With r2SCAN, we obtain for AlPSeS3 (space group P1) (at 300 K) a median mean free path of heat carriers of 47 nm, a median group velocity of heat-carrying phonons of 2.4 km/s and a thermal-conductivity-weighted median phonon lifetime of 18 ps.